## AlN(10$\bar{1}$0) fully covered with Al-NH$_{2}$ and N-H groups (one NH$_{2}$ per top Al, one H per top N), F atom (bonded to W; one of 6 alike) of intact adsorbed WF6, coverage 1.08 × 10¹⁴ cm⁻²
PBEsol ΔSCF on r²SCAN+rVV10 geometries results
remark: not checked against measurements; at best metastable, as a reacted form is lower; a bond of the surface opens
F 1s binding energy shift relative to F bonded to W in gas-phase WF$_{6}$: -4.97 eV

## bare m-HfO$_{2}$($\bar{1}$11) surface, F atom (bonded to Hf of the surface) of reacted TaF5 (split into F4Ta (on Hf and O) and F (on Hf)), coverage 0.76 × 10¹⁴ cm⁻²
HSE06 ΔSCF on r²SCAN+rVV10 geometries results
remark: not checked against measurements; other products may be lower
F 1s core-level shift vs. the mean of the 5 F atoms bonded to Ta in gas-phase TaF$_{5}$: -4.02 eV

## bare CoSi2(111), ending in a Si-Co-Si trilayer, F atom (bonded to Ta; one of 3 alike) of intact adsorbed TaF5, coverage 0.91 per nm²
r²SCAN ΔSCF on r²SCAN+rVV10 geometries results
remark: not checked against measurements; partly dissociated, with a bond stretched by over 18%
ΔE$_{B}$(F 1s) + Φ(adsorbate-free surface), relative to the average over 5 F bonded to Ta in gaseous TaF$_{5}$: -2.89 eV
initial-state part of the F 1s shift (relative to F bonded to Ta in gaseous TaF5, a mean over 5 such atoms, after adding the adsorbate-free surface's work function): -0.16 eV
final-state (screening) part of the F 1s shift (relative to F bonded to Ta in gaseous TaF5, a mean over 5 such atoms, after adding the adsorbate-free surface's work function): -2.73 eV

## bare anatase TiO2(101), F atom (in C4F6; bonded to C; F-C 1.34 Å; one of 3 alike) of reacted hexafluorobutadiene (rearranged), coverage 0.86 per nm²
r²SCAN ΔSCF on r²SCAN+rVV10 geometries results
remark: not checked against measurements; other products may be lower
F 1s CLS relative to the F atom bonded to C in gas-phase C$_{4}$F$_{6}$, d(F–C) 1.31 Å: -1.29 eV
initial-state part of the F 1s shift (relative to F bonded to C in gaseous C4F6, F-C 1.31 Å): -0.38 eV
final-state (screening) part of the F 1s shift (relative to F bonded to C in gaseous C4F6, F-C 1.31 Å): -0.91 eV

## OH/H-terminated Si$_{0.5}$Ge$_{0.5}$(100) (OH on Si and H on Ge of each dimer, alternating sides along the row), F atom (bonded to Si of the surface; F-surface Si 1.59 Å) of reacted ClF3 (split into Cl (on Si) and 3 × F (on Si)), coverage 0.82 × 10¹⁴ cm⁻²
PBEsol ΔSCF on r²SCAN+rVV10 geometries results
remark: not checked against measurements; one random arrangement of the alloy; other products may be lower
F 1s core-level shift vs. the mean of the 3 F atoms bonded to Cl in gas-phase ClF$_{3}$: -2.40 eV

## pristine InAs (110) facet, F atom (in F5W; bonded to W; F-W 1.89 Å) of the adsorbed product of the step WF6 → WF5* + F*, coverage 0.64 × 10¹⁴ cm⁻²
PBEsol ΔSCF on r²SCAN+rVV10 geometries results
remark: not checked against measurements; the product may have lower forms; less sure, as electrons probably drifted into a level that the hole pulls down
F 1s binding energy shift relative to F bonded to W in gas-phase WF$_{6}$: -4.28 eV

## Rh(111) (clean surface), F atom (bonded to S; one of 2 alike) of intact adsorbed SF4, coverage 1.01 × 10¹⁴ cm⁻²
RPBE ΔSCF on r²SCAN+rVV10 geometries results
remark: not checked against measurements
E$_{B}$(F 1s) plus adsorbate-free surface work function, minus E$_{B}$ of F bonded to S in gaseous SF$_{4}$ (F–S 1.56 Å): -5.13 eV

## bare w-ZnO(10$\bar{1}$0), F atom (bonded to Zn of the surface) of reacted NF3 (split into FN (on O) and 2 × F (on Zn)), coverage 0.75 × 10¹⁴ cm⁻²
PBEsol ΔSCF on r²SCAN+rVV10 geometries results
remark: not checked against measurements; other products may be lower; less sure, as electrons probably drifted into a level that the hole pulls down
F 1s binding energy shift relative to F bonded to N in gas-phase NF$_{3}$: -6.66 eV

## TiN(111) with NH adsorbed at 100% of the lattice positions that the next N atoms would occupy, F atom (bonded to Ti of the surface; accepting an H bond from N; one of 2 alike) of reacted SF6 (split into F4S (with no bond to the surface) and 2 × F (on Ti)), coverage 1.08 × 10¹⁴ cm⁻²
r²SCAN ΔSCF on r²SCAN+rVV10 geometries results
remark: not checked against measurements; an idealized termination; other products may be lower
F 1s BE shift (after adding the work function of the surface without adsorbates, reference: F attached to S in SF$_{6}$ vapor): -8.39 eV
F 1s BE shift, initial-state part (adsorbate-free surface WF added, reference: F bonded to S in gas-phase SF$_{6}$): -5.13 eV
electronic relaxation part of the work-function-corrected fluorine 1s XPS shift vs. F attached to S in SF$_{6}$ vapour (Φ of the adsorbate-free surface added): -3.26 eV

## pristine GaN (10$\bar{1}$0) facet, F atom (in F5W; bonded to W; F-W 1.88 Å) of the adsorbed product of the step WF6 → WF5* + F*, coverage 1.01 × 10¹⁴ cm⁻²
HSE06 ΔSCF on r²SCAN+rVV10 geometries results
remark: not checked against measurements; the product may have lower forms; less sure, as electrons probably drifted into a level that the hole pulls down
F 1s binding energy shift relative to F bonded to W in gas-phase WF$_{6}$: -3.92 eV

## bare Ta(110), F atom (bonded to 3 Ta of the surface; one of 2 alike) of reacted WF6 (split into F4W (on Ta) and 2 × F (on Ta)), coverage 0.81 per nm²
r²SCAN ΔSCF on r²SCAN+rVV10 geometries results
remark: not checked against measurements; other products may be lower
F 1s BE shift (after adding the work function of the surface without adsorbates, reference: F attached to W in WF$_{6}$ vapor): -3.10 eV
F 1s BE shift, initial-state part (adsorbate-free surface WF added, reference: F bonded to W in gas-phase WF$_{6}$): -0.08 eV
electronic relaxation part of the work-function-corrected fluorine 1s XPS shift vs. F attached to W in WF$_{6}$ vapour (Φ of the adsorbate-free surface added): -3.02 eV

## hydrogen-terminated 4H-SiC(0001) with a single Si–H bond on every outermost Si atom, F atom (in ClF, which has no bond to the surface; bonded to Cl) of reacted ClF3 (split into ClF (with no bond to the surface) and 2 × F (on Si)), coverage 1.02 × 10¹⁴ cm⁻²
PBEsol ΔSCF on r²SCAN+rVV10 geometries results
remark: not checked against measurements; other products may be lower; less sure, as electrons probably drifted into a level that the hole pulls down; a charge-transfer final state, so the main line may lie higher
F 1s core-level shift vs. the mean of the 3 F atoms bonded to Cl in gas-phase ClF$_{3}$: -4.18 eV

## α-quartz SiO$_{2}$(10$\bar{1}$0) surface with vicinal silanols at 7.6 per square nanometre, F atom (in F5W; bonded to W; accepting an H bond from O; one of 5 alike) of the adsorbed product of the step O-H* + WF6 → O-WF5* + HF, coverage 0.76 × 10¹⁴ cm⁻²
HSE06 ΔSCF on r²SCAN+rVV10 geometries results
remark: not checked against measurements; the product may have lower forms
F 1s binding energy shift relative to F bonded to W in gas-phase WF$_{6}$: -1.28 eV

## Ir(111), with a quarter layer of O in fcc hollows (2×2), F atom (bonded to Si, and to Ir of the surface) of intact adsorbed SiMe3F, coverage 0.98 per nm²
RPBE ΔSCF on r²SCAN+rVV10 geometries results
remark: not checked against measurements
core-level F 1s binding-energy shift (relative to F bonded to Si in gaseous SiMe3F, after adding the adsorbate-free surface's work function): -0.83 eV

## bare bixbyite In2O3(111), F atom (in F5Mo; bonded to Mo, and to In of the surface; F-Mo 1.93 Å, F-surface In 2.30 Å; one of 2 alike) of reacted MoF6 (split into F5MoO (with O from the slab, on In) and F (on In)), coverage 0.56 per nm²
PBEsol ΔSCF on r²SCAN+rVV10 geometries results
remark: not checked against measurements; other products may be lower; less sure, as electrons probably drifted into a level that the hole pulls down
F 1s binding energy shift relative to F bonded to Mo in gas-phase MoF$_{6}$: -2.07 eV

## CdTe, cadmium vacancy complexed with fluorine substituting for tellurium (V$_\text{Cd}$–F$_\text{Te}$), charge -1, atom: F with 2 Cd at 2.21 to 2.22 Å, part of the defect
PBEsol ΔSCF on r²SCAN geometries results
remark: such values missed their lab check, which had only other elements
F 1s core-level shift with respect to F_Te in the +1 charge state: -0.48 eV

## Cu(111) (clean surface), F atom (bonded to Sn, and to Cu of the surface; one of 3 alike) of intact adsorbed SnF4, coverage 1.14 × 10¹⁴ cm⁻²
PBEsol ΔSCF on r²SCAN+rVV10 geometries results
remark: not checked against measurements; partly dissociated, with a bond stretched by over 18%
F 1s BE shift (after adding the work function of the surface without adsorbates, reference: F attached to Sn in SnF$_{4}$ vapor): -4.35 eV

## Ru(0001) (clean surface), F atom (bonded to Ti, and to Ru of the surface; F-Ti 1.91 Å, F-surface Ru 2.13 Å) of intact adsorbed TiF4, coverage 0.99 × 10¹⁴ cm⁻²
r²SCAN ΔSCF on r²SCAN+rVV10 geometries results
remark: not checked against measurements
F 1s BE shift (after adding the work function of the surface without adsorbates, reference: F attached to Ti in TiF$_{4}$ vapor): -3.67 eV
F 1s BE shift, initial-state part (adsorbate-free surface WF added, reference: F bonded to Ti in gas-phase TiF$_{4}$): -0.64 eV
electronic relaxation part of the work-function-corrected fluorine 1s XPS shift vs. F attached to Ti in TiF$_{4}$ vapour (Φ of the adsorbate-free surface added): -3.03 eV

## cubic Sc2O3 (Ia-3), Al on Sc's site next to F on O's site, charge +1, on the Sc site with 6 O at 2.12 Å, atom: F with 3 Sc at 2.16 to 2.27 Å, 1 Al at 2.29 Å and 5 O at 2.60 to 2.75 Å, part of the defect
PBEsol ΔSCF on r²SCAN geometries results
remark: such values missed their lab check, which had only other elements
F 1s core-level shift with respect to F_O in the +1 charge state: -0.27 eV

## W(110) (clean surface), F atom (in F3W; bonded to W) of the adsorbed product of the step WF4* → WF3* + F* (earlier: WF6 dissociates at its bond to F, then the fragment gives F to the face), coverage 0.88 × 10¹⁴ cm⁻²
PBEsol ΔSCF on r²SCAN+rVV10 geometries results
remark: not checked against measurements; the product may have lower forms
F 1s BE shift (after adding the work function of the surface without adsorbates, reference: F attached to W in WF$_{6}$ vapor): -4.90 eV

## hydroxylated ($\bar{1}$11) face of monoclinic-phase ZrO$_{2}$ bearing 4.5 bridging OH groups per square nanometer, F atom (bonded to N; one of 3 alike) of intact adsorbed NF3, coverage 0.75 × 10¹⁴ cm⁻²
r²SCAN ΔSCF on r²SCAN+rVV10 geometries results
remark: not checked against measurements; at best metastable, as a reacted form is lower; less sure, as electrons probably drifted into a level that the hole pulls down
F 1s binding energy shift relative to F bonded to N in gas-phase NF$_{3}$: -1.54 eV
final-state relaxation contribution to the F 1s chemical shift from fluorine bonded to nitrogen in the free NF$_{3}$ molecule: -1.96 eV

## silicon (100) surface in the 2×1 reconstruction with one hydrogen atom bonded to each dimer atom, F atom (bonded to Ta; F-Ta 1.84 Å) of intact adsorbed TaF5, coverage 0.85 × 10¹⁴ cm⁻²
PBEsol ΔSCF on r²SCAN+rVV10 geometries results
remark: not checked against measurements
F 1s core-level shift vs. the mean of the 5 F atoms bonded to Ta in gas-phase TaF$_{5}$: -1.73 eV

## rutile GeO2 (P42/mnm), F on O's site next to Si on Ge's site, charge +1, atom: F with 2 Ge at 2.01 Å, 1 Si at 2.10 Å and 5 O at 2.42 to 2.58 Å, part of the defect
r²SCAN ΔSCF results
remark: such values missed their lab check, which had only other elements
F 1s core-level shift with respect to F_O in the +1 charge state: -0.17 eV
initial-state contribution to the F 1s core-level shift relative to substitutional F on the O site in charge state +1: -0.18 eV
final-state contribution to the F 1s core-level shift relative to F on the O site in charge state +1: 0.01 eV

## bare β-Si$_{3}$N$_{4}$ (0001) surface, F atom (in BF2; bonded to B) of reacted BF3 (split into BF2 (on N and Si) and F (on Si)), coverage 0.67 × 10¹⁴ cm⁻²
HSE06 ΔSCF on r²SCAN+rVV10 geometries results
remark: not checked against measurements; the surface is metastable, as it has a lower form; other products may be lower
F 1s binding energy shift relative to F bonded to B in gas-phase BF$_{3}$: -1.07 eV